Q: What does DFT (PBEsol) give for In4Pd3 in C2/m, no. 12?
A: The density of states within about 0.4 eV of the Fermi level is 0.405 states/eV per atom.

Q: What does r2SCAN+D3(BJ)-ATM give for a (11-20) slab of CdIn4SSb4 in R3m, no. 160 (9.1 Å thick)?
A: The surface energy is 0.46 J/m².

Task: estimate the r2SCAN meta-GGA result for CdHg2Mg2S4Se in Imm2, no. 44.
Answer: formation energy -0.77 eV per atom

Task: estimate the DD-r2SCANH result for the point defect As_Zn (site 1 of 2) in O8Ta2Zn3 in C2/c, no. 15 (substituted fraction x = 1/6).
Answer: computed gap between filled and empty levels 2.464 eV, net spin moment of the cell 1 μB and largest spin moment on one atom 0.409 μB

Q: What does r2SCAN+D3(BJ) give for a (110) slab of CuInRhZr in F-43m, no. 216 (6.8 Å thick)?
A: The work function is 4.05 eV.

Q: What does DFT (PBEsol) give for AlCa6Ga in I4/mmm, no. 139?
A: The bulk modulus is 25 GPa.

Q: What does OFR2 give for epsilon-Al8Fe5?
A: The density of states within about 0.4 eV of the Fermi level is 0.432 states/eV per atom, the spin polarisation near the Fermi level is -46.14 % and the largest spin moment on one atom is 1.932 μB.

Q: What does DFT (PBEsol) give for the point defect Sn_I (site 3 of 4) in AuI4KO12 in P1, no. 1 (x_Sn = 8.33%) (remark: doubtful: the cell isn't fully relaxed)?
A: The net spin moment of the cell is 1 μB and the largest spin moment on one atom is 0.212 μB.

Task: estimate the HSE06 hybrid DFT result for a (11-20) slab of RhSn in P63/mmc, no. 194 (7.8 Å thick).
Answer: density of states within about 0.2 eV of the Fermi level 0.275 states/eV per atom

Task: estimate the DFT (PBEsol) result for Ca3MgN in Pm-3m, no. 221.
Answer: density of states within about 0.4 eV of the Fermi level 0.688 states/eV per atom

Q: What does r2SCAN meta-GGA give for a (110) slab of Al2Pd in Fm-3m, no. 225 (6.2 Å thick)?
A: The mean distance to the nearest neighbour is 2.509 Å, the distance between the film's outermost nuclei is 4.115 Å and the shortest distance between two atoms is 2.498 Å.

Q: What does HSE06 hybrid DFT give for a (100) slab of Hf2NZr in Cmmm, no. 65 (4.8 Å thick) (remark: doubtful: it includes the strain energy of another functional's geometry)?
A: The surface energy is 1.87 J/m².

Q: What does SOGGA give for the neutral point defect V_In (site 3 of 3) in GaIn5P6 in C222, no. 21 (calculated in a cell of 24 atoms)?
A: The computed widest gap near the Fermi level is 0.564 eV and the computed gap between filled and empty levels is 0.000 eV.

Q: What does DFT (PBEsol) give for the point defect As_Te (site 3 of 8) in Cd7Te8Zn in P3m1, no. 156 (substituted fraction x = 1/24)?
A: The substitution energy is 1.42 eV.

Task: estimate the r2SCAN meta-GGA result for Mn substituting for Co in CaCoSi in P4/nmm (1 in 8).
Answer: lattice constant a 3.963 Å, lattice constant c 6.992 Å, mean distance from the doped site to its 4 nearest neighbours 2.284 Å and change in volume per atom -4.389 %

Task: estimate the DFT-LDA result for NbFeP in Pnma.
Answer: formation energy -1.06 eV per atom

Task: estimate the HSE03 result for a neutral C interstitial in YNi3AlB in P6/mmm (36-atom cell).
Answer: density of states within about 0.4 eV of the Fermi level 0.447 states/eV per atom

Task: estimate the HSE06 hybrid DFT result for the (110) surface of InGaBi2 in I-42d (9.2 Å film).
Answer: electron affinity 3.81 eV

Task: estimate the r2SCAN meta-GGA result for the neutral point defect Pt_Rh in CdO6PtRh2 in Cmmm, no. 65 (calculated in a cell of 30 atoms).
Answer: mean outward shift of the defect site's first shell of neighbours 0.015 Å and largest shift of a host atom 0.056 Å

Q: What does r2SCAN meta-GGA give for NpSb2Y in P4/mmm, no. 123 (remark: doubtful; without LO-TO splitting)?
A: The highest zone-center phonon is 157 cm⁻¹.

Q: What does HISS give for a 2D sheet of I6In2Zr in R-3, no. 148 (3 layers thick)?
A: The computed smallest direct gap is 2.246 eV.

Q: What does HSE06 hybrid DFT give for Ba2PdSr2 in P4/mmm, no. 123?
A: The density of states within about 0.4 eV of the Fermi level is 0.674 states/eV per atom.

Q: What does HSE06 hybrid DFT give for a (10-10) slab of Ga3NiRu2Zr3 in P-62m, no. 189 (18.4 Å thick)?
A: The work function is 3.94 eV.

Q: What does HSE06 hybrid DFT give for a (010) slab of CSe5Y6 in C2/m, no. 12 (5.9 Å thick) (remark: doubtful: it includes the strain energy of another functional's geometry)?
A: The surface energy is 0.84 J/m².

Q: What does r2SCAN meta-GGA give for a (110) slab of Al3Pt2Ru2Ti in P4mm, no. 99 (4.4 Å thick)?
A: The surface energy is 1.94 J/m².

Q: What does r2SCAN meta-GGA give for the (11-20) surface of AlB3N4 in R3m (4.0 Å film)?
A: The surface energy is 1.99 J/m².

Q: What does HSE06 hybrid DFT give for I6KPb2Rb in R3, no. 146?
A: The computed widest gap near the Fermi level is 2.571 eV and the computed gap between filled and empty levels is 2.571 eV.

Q: What does rev-vdW-DF2 give for AlCaGa2Pd4 in R-3m, no. 166 (remark: doubtful)?
A: The density of states within about 0.4 eV of the Fermi level is 0.368 states/eV per atom.

Task: estimate the r2SCAN meta-GGA result for a (10-10) slab of Ga3Mg3PdPt2 in P-62m, no. 189 (18.1 Å thick).
Answer: computed band gap 0.00 eV

Task: estimate the r2SCAN+D3(BJ)-ATM result for the point defect Al_Ge (site 1 of 6) in Ge11Sn in P-4m2, no. 115 (substituted fraction x = 1/44) (remark: doubtful: it includes the strain energy of another functional's geometry).
Answer: substitution energy 0.15 eV

Q: What does DFT-LDA give for the point defect P_Se in AgIn5S4Se4 in P-42m, no. 111 (substituted fraction x = 1/8) (remark: doubtful: the k-mesh, or the interpolation on it, may be too coarse)?
A: The net spin moment of the cell is 0.228 μB and the largest spin moment on one atom is 0.082 μB.

Q: What does HSE06 hybrid DFT give for the neutral point defect V_Ga (3-fold site) in Al4Ga2N3P3 in P3m1, no. 156 (48-atom supercell, elemental reference states) (remark: doubtful: it includes the strain energy of another functional's geometry)?
A: The formation energy is 4.81 eV.